Calculated properties

According to DFT (PBE), orthorhombic ordered Al$_{0.75}$Ga$_{0.25}$Sb$_{0.5}$As$_{0.5}$ (space group Fmm2, orthorhombic) has a hole mass (harmonic mean over directions) of 0.129 m_e.
According to DFT (PBE), tetragonal ScTaO$_4$ (scandium tantalate) (space group I$\bar{4}$m2, tetragonal) (with the lattice vectors of YTaO$_4$) has a calculated smallest direct gap of 2.854 eV.